germanium (100)-(2×1) surface whose dimers each carry one OH and one H, with OH always on the same side of the row, etch step (*Ge)2(*GeH)Ge(OH) + HF(g) → (*Ge)2GeF(OH) + *GeH2 (HF breaking the Ge-Ge dimer bond), at the Ge that starts bonded to O at 1.80, Ge at 2.44, Ge at 2.45 and Ge at 2.51 Å, whose 2.51 Å bond breaks, 1.28 nm² cell
functional: RPBE//r²SCAN+rVV10
remark: r2SCAN+rVV10 missed its lab check on barriers
intrinsic activation barrier (referenced to the adsorbed reactants): 1.69 eV
ETS (relative to separated reactants): 1.20 eV
reverse activation energy: 1.25 eV

α-cristobalite SiO₂(101) slab with 4.9 single Si–OH groups per square nanometer of surface, reaction O-SiH2(OH)* + H2O → O-SiH(OH)2* + H2 (co-reactant's ligand exchange; following O-H* + SiH2(NEt2)2 → O-SiH2(NEt2)* + HNEt2 and then O-SiH2(NEt2)* + H2O → O-SiH2(OH)* + HNEt2; the grafted Si is bonded to one O of the surface), 1.63 nm² cell
functional: rev-vdW-DF2//r²SCAN+rVV10
remark: r2SCAN+rVV10 missed its lab check on barriers; a higher saddle may lie on the way
transition-state energy above the adsorbed reactants: 1.42 eV
energy of the transition state with respect to the infinitely separated reactants: 0.70 eV
reverse energy barrier from the product state before desorption: 1.93 eV

hydrogenated amorphous silicon, with 10% H (modelled as H12Si108), reaction Si-H + H2S → Si-SH + H2 of one molecule with one Si-H bond, at one 1.5 Å bond picked for a low product, with the attacked Si bonded to 1 H and 3 Si, and the leaving H to 1 Si
functional: r²SCAN on r²SCAN+rVV10 geometries
remark: barely checked against measurements; a learned potential made the glass; other bonds change too; probably about 0.2 eV too low, to judge by coupled cluster on molecules; includes the molecule's move from another atom, where it may react more easily
reaction barrier measured from the molecule's most stable state beside the bond: 1.82 eV

clean GaAs(001)-β2(2×4), reaction Si2H6(g) → SiH3* + SiH3* (dissociative adsorption; SiH3 goes to the Ga atom and SiH3 to the As atom) at a threefold atom at the trench's edge and the dimer atom that it bears (bare Ga and bare As), 2.55 nm² cell
functional: r²SCAN+rVV10
remark: this method missed its lab check on barriers
transition-state energy relative to the adsorbed state: 1.48 eV
TS energy vs. separated reactants: 0.89 eV
reverse activation energy: 2.01 eV
overall reaction barrier, maximum energy rise from any state to a subsequent state: 1.48 eV

GaN(0001):Cl (3 Cl per 4 top Ga), etch step *GaCl + HCl(g) → *GaCl-Cl + H (on 1 N), where Cl is shared with Ga and Ga (HCl splitting its H-Cl bond), at a site where one Ga atom starts bonded to N at 1.94, N at 1.95, N at 1.97, Cl at 2.17 Å, 1.05 nm² cell
functional: HSE06-D3(BJ)//r²SCAN+rVV10
remark: not checked against measurements; a higher saddle may lie on the way; a lower path may exist; the polar slab has an unscreened field; the saddle covers only a later part of the step
ΔE‡ relative to the adsorbed state: 2.05 eV
ETS relative to the separated reactants: 1.83 eV
overall activation energy, taken as the largest climb from any state to a later one: 2.05 eV

hydrogen-passivated Si₀.₅Ge₀.₅(100)-2×1 surface with a single H bonded to every dimer atom, etch step (*Ge)GeH3 → *GeH + GeH2(g) (GeH2 leaving; once the site has reacted with 2 H2), 1.22 nm² cell
functional: HSE06-D3(BJ)//r²SCAN+rVV10
remark: r2SCAN+rVV10 missed its lab check on barriers; a lower path may exist; one random arrangement of the alloy; the products lie above the transition state; the saddle covers only part of the step
activation energy: 1.51 eV
largest forward energy span between any two states of the reaction profile, including desorption: 2.28 eV

F/Si(100)-(2×1) with F-Si-Si-F dimers, etch step Cl2(g) → Cl (on a further Si and a further Si) + Cl (on the site's own Si), with the surface's Si-Si parted (the first reaction of Cl2 near the Si-Si back bond of (*Si)2SiF2; once the site has reacted with 1 F2), 1.18 nm² cell
functional: rev-vdW-DF2//r²SCAN+rVV10
remark: r2SCAN+rVV10 missed its lab check on barriers; a lower path may exist; another bond may react more easily
intrinsic activation barrier (referenced to the adsorbed reactants): 0.27 eV
ETS (relative to separated reactants): 0.07 eV
reverse activation energy: 1.30 eV
effective barrier (largest energy rise from an earlier to a later state along the pathway): 0.27 eV

bare (110) face of GaP, reaction As(CH3)3(g) → As(CH3)2* + CH3* (dissociative adsorption; As(CH3)2 goes to the P atom and CH3 to the Ga atom) at two bonded surface atoms (bare Ga and bare P), 1.25 nm² cell
functional: RPBE//r²SCAN+rVV10
remark: r2SCAN+rVV10 missed its lab check on barriers; a higher saddle may lie on the way
transition-state energy above the adsorbed reactants: 2.33 eV
energy of the transition state with respect to the infinitely separated reactants: 2.07 eV
reverse activation energy: 2.10 eV

pristine Ta(110) surface, reaction BH3 → BH2* + H* (dissociative adsorption), 1.23 nm² cell
functional: rev-vdW-DF2//r²SCAN+rVV10
remark: r2SCAN+rVV10 missed its lab check on barriers
transition-state energy relative to the adsorbed state: 0.08 eV
TS energy vs. separated reactants: -2.70 eV
reverse activation energy: 0.51 eV

glassy Zn₂SiO₄, reaction Zn-O + HF → Zn-F + H-O of one molecule with one Zn-O bond, at one 1.95 Å bond picked as typical, with the attacked Zn bonded to 4 O, and the leaving O to 1 Si and 2 Zn at angles of 109° and 135° to the bond
functional: r²SCAN+rVV10
remark: barely checked against measurements; a learned potential made the glass; other bonds change too; probably about 0.2 eV too low, to judge by coupled cluster on molecules; the search is unsure in glasses with a metal; includes the molecule's move from another atom, where it may react more easily; the attacked bond doesn't fully break; a higher saddle may lie on the way
reaction barrier measured from the molecule's most stable state beside the bond: 0.97 eV

β-Si₃N₄(0001) slab capped with 6.0 NH₂/nm² and 6.0 NH/nm², etch step (*N)ZrF3 + HF(g) → *NH + ZrF4(g) (HF breaking the last Zr-N back bond; once the site has reacted with 2 HF; Zr in place of the reacting Si atom; the site also has a dative bond to *NH2), 1.50 nm² cell
functional: RPBE//r²SCAN+rVV10
remark: r2SCAN+rVV10 missed its lab check on barriers
intrinsic activation barrier (referenced to the adsorbed reactants): 1.12 eV
largest forward energy span between any two states of the reaction profile, including desorption: 1.12 eV

hydroxylated α-Al2O3(0001), with 15.3 bridging OH per nm², reaction O-H* + VOCl3 → O-VOCl2* + HCl (first ligand exchange), 1.37 nm² cell
functional: ωB97M-V//r²SCAN+rVV10
remark: r2SCAN+rVV10 missed its lab check on barriers; a higher saddle may lie on the way; the saddle covers only a later part of the step
activation energy relative to the initial point of the path: 0.32 eV
TS energy vs. separated reactants: -0.54 eV

clean TiN(100), reaction AlMe2Cl → AlMeCl* + Me* (dissociative adsorption), 1.16 nm² cell
functional: r²SCAN+rVV10
remark: this method missed its lab check on barriers; its electronic state is in doubt
transition-state energy relative to the adsorbed state: 1.90 eV
TS energy vs. separated reactants: -0.51 eV
reverse activation energy: 0.05 eV

pristine bixbyite Y₂O₃(111), etch step *Y + *OH + HBr(g) → *Y-Br + H2O(g) (HBr turning OH into H2O; once the site has reacted with 1 HBr), 1.94 nm² cell
functional: r²SCAN+rVV10
remark: not checked against measurements
intrinsic activation barrier (referenced to the adsorbed reactants): 0.47 eV
ETS (relative to separated reactants): 0.13 eV
backward activation energy Ea,b (adsorbed products as reference): 1.16 eV
largest forward energy span between any two states of the reaction profile, including desorption: 0.65 eV

glassy La₂Si₂O₇, reaction Si-O + HF → Si-F + H-O of one molecule with one Si-O bond, at one 1.66 Å bond picked as typical, with the attacked Si bonded to 4 O, and the leaving O to 2 Si at an angle of 118° to the bond
functional: r²SCAN on r²SCAN+rVV10 geometries
remark: barely checked against measurements; a learned potential made the glass; other bonds change too; probably about 0.2 eV too low, to judge by coupled cluster on molecules; the search is unsure in glasses with a metal; the highest of 2 saddles; includes the molecule's move from another atom, where it may react more easily; the attacked bond doesn't fully break
reaction barrier measured from the molecule's most stable state beside the bond: 0.54 eV